Simulation summary

C$_9$H$_{10}$EuNO$_{12}$ in P$\bar{1}$; r²SCAN+rVV10; bulk elastic modulus 29 GPa
CrBi$_4$S$_7$ in C2/m; r2SCAN; magnitude of the Cr spin magnetic moment with spin-orbit coupling 3.32 μ_B; net spin magnetisation including spin-orbit coupling 3.87 μB per formula unit
Mg$_2$BaP$_2$ in P$\bar{3}$m1; r²SCAN + SOC; SOC-corrected r2SCAN band gap 1.46 eV
MoWV in Amm2; r2SCAN; imaginary part of the interband dielectric function at 3 eV 20; imaginary part of the interband dielectric function at 5 eV 19
Ti3V3Pd2 in R32; r2SCAN; number of electrons in occupied 3d states per Ti atom 2.9; barycentre of the filled part of the Ti 3d band referenced to the Fermi energy -1.58 eV; number of electrons in occupied 3d states per V atom 3.9; barycentre of the filled part of the V 3d band referenced to the Fermi energy -1.41 eV; number of electrons in occupied 4d states per Pd atom 9.1; barycentre of the filled part of the Pd 4d band referenced to the Fermi energy -4.09 eV
Ta$_2$La$_3$N$_6$ in I4/mmm; r2SCAN; density of states at the Fermi level 0.16 per eV per atom
BaMgAu2Al in I-4m2; r2SCAN; G 15.5 GPa; E-modulus 42.4 GPa; Poisson coefficient 0.37; density 8.03 g cm⁻³; bulk modulus 52.4 GPa; universal anisotropy 1.5
Fr3La(AsO4)2 in P-3m1; r2SCAN; mean atomic volume 20.9 A^3/atom